DFT-HSE06 gives the Ta-Sc pair (TaZr–ScZr) in baddeleyite (zirconium dioxide) (ground-state configuration in each charge state) (remark: not checked against measurements) a defect relaxation volume for q = 0 of -4.3 Å³, a slope of the defect formation energy versus biaxial strain in the (001) plane (tensile positive) for charge state 0 of 88 meV/% and a dE_f/dε (uniaxial stress ∥ [100], tensile ε > 0, q = 0) of 24 meV/%.

r2SCAN+rVV10 predicts that a bilayer of GaSe-type In2SSe (S-In-In-Se from the bottom) on GaSe-type In2SSe (Se-In-In-S from the bottom) with its upper layer shifted 5/12 of the cell's long diagonal from AbbA AccA stacking (sites lettered from the bottom, anions in capitals, AbbA BaaB is at 1/3) (remark: not checked against measurements) has an energy vs. the AbbA BaaB stacking of 12.64 meV per unit cell and an interlayer separation measured between the facing planes of atoms of 3.080 Å.

optB88-vdW on rev-vdW-DF2 geometries predicts that an ordered monolayer of the thiol C11H25NS (R-SH → RS* + ½ H2, R = 11-aminoundecyl) on bare Ag(111) (4.63 molecules per nm², 1 per cell) (remark: not checked against measurements; without the metal adatoms that real thiolates bind) has an average reaction energy per adsorbate (uncoated surface and gas as reference, negative = favourable) of -2.09 eV.

DFT-PBEsol predicts that the O-O pair (OSe–OSe) in 2H-tungsten diselenide (2H, exp. lattice constants, q = 0, D_3h defect symmetry) has a mean O–W bond length over 3 bonds for the other of the two O atoms in the defect of 2.066 Å and a ⟨d(O–W)⟩ over 3 W neighbors of one of the defect's two O atoms of 2.066 Å.

LAK on r2SCAN geometries predicts that an O atom (bonded to 2 In and 1 Ga; 2.80 Å from the defect) at an O vacancy with one H 2.1 Å away (charge -1; as H on metal; the missing O was bonded to 1 In and 3 Zn; the metals nearest to the vacant site are Zn at 1.6 Å, Zn at 1.9 Å, In at 2.0 Å, Zn at 2.7 Å and Zn at 3.3 Å) in amorphous In-Ga-Zn oxide (In:Ga:Zn = 3:1:1) (remark: such values missed their lab check; a learned potential made the glass; it may ionize in a larger cell; metals trap two of the electrons, and in HSE06 such forms are almost never as stable as charge +1) has an electric quadrupole coupling constant C_Q of the O-17 nucleus of 2.85 MHz.

LAK with a full core hole on r2SCAN geometries predicts that an O atom (neighbours Ga at 1.86 Å (which has 4 O), Zn at 1.92 Å (4 O), In at 2.15 Å (5 O); 2.91 Å from the defect) at an O vacancy (charge 0; the missing O was bonded to 3 In; nearest metals In at 1.7 Å, In at 2.0 Å, In at 2.3 Å, Ga at 3.0 Å and Ga at 3.5 Å) in amorphous oxide with a metal composition of In:Ga:Zn = 3:2:1 (broadened by 1 eV, energy scale aligned to the experimental peak of ZnO) (remark: such values missed their lab check; a learned potential made the glass) has an O K-edge absorption onset at a cross section of 0.25 Mb of 531.51 eV, an O K-edge XAS centroid (528–548 eV) of 538.62 eV, an O K-edge XANES peak energy (peak 1 of 3) of 535.7 eV, an energy of the 2nd of 3 peaks in the O K-edge XANES of 542.1 eV and an O K-edge absorption peak energy (3rd of 3 peaks) of 544.5 eV.

DFT-r2SCAN gives Ta diffusion along the Σ5 (210)[001] symmetric tilt grain boundary in fcc Ir (remark: this method missed its lab check) an E_segr vs the solute in its ground-state site in bulk Ir (<0 = bound) of -0.17 eV.

optB88-vdW//rev-vdW-DF2 predicts that the reaction Mo(Cp)* + H* → Mo* + CpH* on Mo/N-terminated β-Mo2N(001) (remark: this method puts whole depositions too far uphill) has a reaction energy for separately adsorbed reactants and products of 0.73 eV.

PBE0-D3(BJ)/SMD//B3LYP-D4 gives the aqueous cleavage of the Si-Ge bond of Si(GeH3)(OH)2-GeH3 (a cluster model of SiGe) by water (6 further explicit waters, in pure water, associative path) (remark: this method missed its lab check) a ΔG(separated reactants → reactant complex) at 25 °C of 4.3 kJ mol⁻¹, a Gibbs free energy of the first transition state (Si-O bond formation) relative to the separated reactants at 25 °C of 59.4 kJ mol⁻¹, a free-energy difference at 25 °C (first intermediate, an adduct, minus separated reactants) of 52.9 kJ mol⁻¹, a G_rel of transition state 2 (H transfer and Si–Ge bond rupture, 25 °C, zero at the isolated reactants) of 66.2 kJ mol⁻¹, a relative free energy of the bond-cleaved second intermediate bearing a new group on its center (25 °C, sum of isolated reactants set to zero) of 39.7 kJ mol⁻¹ and a relative free energy of the product complex (PC) at 25 °C, with the sum of the isolated reactants set to zero of -74.6 kJ mol⁻¹.

HSE06 on r2SCAN geometries predicts that an In atom (bonded to 6 O; 3.95 Å from the defect) at interstitial H (charge -1; as a hydroxyl; nearest metals In at 2.5 Å, In at 2.6 Å, Zn at 2.6 Å, Zn at 2.7 Å and Zn at 2.7 Å) in amorphous oxide with a metal composition of In:Ga:Zn = 3:1:2 (remark: such values missed their lab check, which had only other elements; a learned potential made the glass; metals trap two of the electrons, and in HSE06 such forms are almost never as stable as charge +1; includes a lasting rearrangement of the glass) has a ¹¹⁵In quadrupolar coupling constant C_Q of -159 MHz.

DFT-HSE06 predicts that Al on Si's site next to interstitial H in ZrSiO4 (I41/amd) (charge -1, spin 1/2, about C1 symmetry, nucleus: Zr with 8 O at 2.17 to 2.34 Å and 1 H at 2.49 Å, with the most spin) (remark: this charge is never the stable one) has an atomic spin population (Voronoi partitioning) of 0.719 electrons, a s contribution to the site's PAW-sphere spin magnetisation of 0.065 electrons, a p-projected spin magnetization within the atom's PAW sphere of -0.003 electrons, an integrated d spin density inside the atomic PAW sphere of 0.574 electrons and an atomic f spin population ρ_f (PAW sphere) of 0.001 electrons.

DFT-r2SCAN predicts that Be at the Rh position (BeRh) in RhSi (rhodium silicide) (Pnma, No. 62) (remark: not checked against measurements) has a heat of solution of beryllium (references: bulk Be and bulk Rh) of 2.29 eV.

r2SCAN with semicore states predicts that an O atom (bonded to 1 In, 1 Ga and 1 Zn at 1.82 to 2.14 Å) in amorphous oxide with a metal composition of In:Ga:Zn = 1:4:1 (pristine, quenched model 8) (remark: such values missed their lab check; a learned potential made the glass) has an electric quadrupole coupling constant C_Q of the O-17 nucleus of 5.42 MHz.

PW6B95-D3(BJ)//ωB97X-D3(BJ) gives the reactant complex of the gas-phase protolysis MoOF4 + (CH3)3CNH2 → MoO((CH3)3CNH)F3 + HF (singlet) (remark: not checked against measurements) a H − H(separated reactants) at 298 K of -102.1 kJ mol⁻¹.

DFT-HSE06 gives Ag at the Al position (AgAl) in sapphire (aluminum oxide) (charge -1, spin 1/2, about C1 symmetry, nucleus: O with 3 Al at 1.79 to 1.91 Å and 1 Ag at 2.08 Å, 2.08 Å from the atom with the most spin) a p-projected spin magnetization within the atom's PAW sphere of 0.054 electrons.

LC-ωPBE-D3(BJ)/SMD//B3LYP-D4 predicts that the H₃PO₄-induced splitting of the Si–N bond in a water-solvated silicon nitride cluster (Si(NH₂)₂(OH)-NHSiH₃) (microsolvated by 3 extra waters, 1 mol/L etchant, associative route) (remark: this method missed its lab check) has a Gibbs free energy of the third intermediate (adduct) relative to the separated reactants at 25 °C of -47.4 kJ mol⁻¹, a ΔG(isolated reactants → TS4 with 3 H transfers) at 25 °C of -16.0 kJ mol⁻¹, a ΔG(INT4) vs. separated reactants (adduct, 25 °C) of -63.9 kJ mol⁻¹ and a Gibbs energy change from the separated reactants to the fifth transition state (Si–N bond rupture) at 25 °C of -27.2 kJ mol⁻¹.

PBE0-D3(BJ)//ωB97X-D3(BJ) gives the pre-reaction complex of the gas-phase protolysis GaF₃ + CH₃CH₂OH → Ga(CH₃CH₂O)F₂ + HF (spin-zero state) (remark: not checked against measurements) a H − H(separated reactants) at 298 K of -123.5 kJ mol⁻¹.

DFT-PBEsol gives randomly placed P atoms on Al sites in Al3Sc (Pm-3m) (2.9 per 100 lattice sites, or 4% of the Al sites) a N(E_F) of 0.35 states/(eV atom).

optB86b-vdW on r2SCAN geometries predicts that Zr diffusing by the vacancy mechanism in MoSi₂ (molybdenum disilicide) (I4/mmm, No. 139) (substituting for Mo, as a complex with a vacant Mo site) (remark: not checked against measurements; may not be converged with the cell's size) has a vacancy–solute binding energy, positive for attraction of 0.09 eV.

DFT-r2SCAN predicts that a Si vacancy with added 4 H near the interface of SiO2 on 4H-SiC(11-20) (4H-SiC side, 2.3 Å from interface no. 1) (remark: one site in one model; not checked against measurements) has a binding energy (positive if bound) relative to 4 separate atoms of interstitial H 6.8 Å into the 4H-SiC (Fermi level at the CBM of 4H-SiC) of 9.45 eV.

RPBE//r2SCAN+rVV10 predicts that the removal of one surface atom as InCl(g) on Cl-adsorbed In₀.₅Ga₀.₅As(110) (θ = 12.3 Cl/nm², initially adsorbate-free surface) (simulation cell with a 1.46 nm² cross-section parallel to the surface) (remark: not checked against measurements; a rebuilt layer, which a real surface needn't reach; an upper bound; the alloy is an ordered stand-in) has an energy required for removal at the least strongly held site found, any ligands being taken from the surface of 0.71 eV.

optB88-vdW//rev-vdW-DF2 predicts that the formation of Ni(CH₂CHCH₂)* and cyclo[CCHCHCHCH]* from Ni(cyclo[CCHCHCHCH])(CH₂CHCH₂)* on the Ni₂Al₃(101̄1) surface terminated by Al atoms (remark: this method puts whole depositions too far uphill; an adsorbate's ring lies on the surface, and has nearly left its metal) has a reaction energy for separately adsorbed reactants and products of -0.30 eV.

DFT-PBEsol gives the solute Co on the (0001) surface of Ru (P63/mmc) (unreconstructed, with the B step (close-packed, with a triangular microfacet), on the vicinal (01-19) surface with terraces 10.5 Å wide on average, between A and B steps in turn, one Co per 8.1 Å of step, with Co as an adatom on the terrace, in an hcp hollow) (remark: converged only to about 0.04 eV) a work function change relative to the clean surface of -0.14 eV.

DFT-r2SCAN gives a Ga atom (bonded to 4 O; 2.99 Å from the defect) at interstitial H (charge +1; as a hydroxyl; nearest metals Ga at 2.3 Å, Ga at 2.4 Å, In at 2.8 Å, Ga at 3.0 Å and Ga at 3.0 Å) in amorphous In-Ga oxide (In:Ga = 1:2) (remark: such values missed their lab check; a learned potential made the glass) a C_Q(⁷¹Ga) of 17.8 MHz and a quadrupole asymmetry parameter η of 0.72.